[HSE06] Sr2Pd4GeAs3 (P-4m2), neutral strontium vacancy, pure-element reservoirs, 30-atom supercell (remark: doubtful: it includes the strain energy of another functional's geometry): formation energy = 3.94 eV
[OFR2] TaWRu6 (P4/mmm), neutral interstitial boron, pure-element reservoirs, 32-atom supercell (remark: doubtful: it includes the strain energy of another functional's geometry): formation energy = -1.21 eV
[r2SCAN+rVV10] CoNi7Ge4 (Pm), neutral germanium vacancy (site 2 of 4), pure-element reservoirs, 24-atom supercell: formation energy = 2.12 eV
[rev-vdW-DF2] CaY2HfP4 (P2/m), neutral yttrium vacancy (site 2 of 2), pure-element reservoirs, 32-atom supercell (remark: doubtful: it includes the strain energy of another functional's geometry): formation energy = 7.15 eV
[PET-MAD-S 1.6+D3(BJ) (machine-learned potential)] In4Al3As4Sb3 (Imm2), neutral Sb-on-As antisite (site 1 of 4), 28-atom cell, from the pure elements: formation energy = 0.54 eV
[PBEsol] defect chalcopyrite HgAl2S4, neutral aluminum vacancy (site 1 of 2), pure-element reservoirs, 35-atom supercell (remark: doubtful): formation energy = 6.48 eV
[PET-OMat-S (machine-learned potential)] Rh2ZnIn5 (P42/m), neutral interstitial carbon, pure-element reservoirs, 32-atom supercell: formation energy = 3.30 eV
[LDA] Ti4BiN2S (P-6m2), neutral Ti vacancy (site 2 of 2), 32-atom cell, from the pure elements (remark: doubtful: it includes the strain energy of another functional's geometry): formation energy = 2.38 eV
[r2SCAN] MnAu14Ge (Amm2), neutral gold vacancy (site 4 of 7), pure-element reservoirs, 32-atom supercell: formation energy = 0.14 eV
[r2SCAN+rVV10] AgNi2GaF8 (Cmmm), neutral fluorine vacancy (3-fold site), pure-element reservoirs, 24-atom supercell (remark: doubtful: it includes the strain energy of another functional's geometry): formation energy = 5.48 eV
[LDA] ordered YSc1.5In0.5N3 (Pmm2), neutral scandium vacancy (site 3 of 3), pure-element reservoirs, 24-atom supercell (remark: doubtful: it includes the strain energy of another functional's geometry): formation energy = 9.17 eV
[HSE06] Ga7PAs6 (Cm), neutral gallium vacancy (site 4 of 7), pure-element reservoirs, 42-atom supercell (remark: doubtful: it includes the strain energy of another functional's geometry): formation energy = 4.38 eV